Computed values

Compound & Symmetry & Case & Method & Result \\
\hline
wurtzite GaN & P63mc & Ca on Ga's site next to Fe on Ga's site, charge -1, spin 5/2, about Cs symmetry, nucleus: N with 1 Fe at 1.89 Å, 2 Ga at 1.89 to 1.90 Å and 1 Ca at 2.23 Å, 1.89 Å from the atom with the most spin & PBEsol on HSE06 geometries & isotropic part of the nitrogen-14 hyperfine tensor 5.45 MHz; axial part b of the ¹⁴N hyperfine interaction (A∥ = a_iso + 2b) -0.93 MHz; C_Q(¹⁴N) -1.71 MHz; Voronoi atomic spin population ρ 0.298 electrons \\
AlN & - & complex formed by a carbon atom occupying a nitrogen lattice site and a titanium atom occupying an aluminum lattice site (C(N)–Ti(Al)), charge +1, spin 1/2, about C3v symmetry, nucleus: N with 4 Al at 1.89 to 1.93 Å, 5.04 Å from the atom with the most spin & PBEsol on HSE06 geometries & isotropic part of the nitrogen-14 hyperfine tensor 0.14 MHz; axial part b of the ¹⁴N hyperfine interaction (A∥ = a_iso + 2b) 0.41 MHz; C_Q(¹⁴N) 0.24 MHz; Voronoi atomic spin population ρ 0.007 electrons \\
cubic BN & - & complex formed by a carbon atom occupying a boron lattice site and a boron vacancy (C(B)–V(B)), charge 0, spin 1, about Cs symmetry, nucleus: N with 3 B at 1.51 to 1.52 Å, 2.75 Å from the atom with the most spin, mean of 2 alike & HSE06 hybrid DFT & isotropic part of the nitrogen-14 hyperfine tensor 26.4 MHz; axial part b of the ¹⁴N hyperfine interaction (A∥ = a_iso + 2b) 14.4 MHz; C_Q(¹⁴N) 1.54 MHz; EFG asymmetry parameter η 0.12; Voronoi atomic spin population ρ 0.538 electrons; local s-channel spin population (PAW-sphere projection) 0.025 electrons \\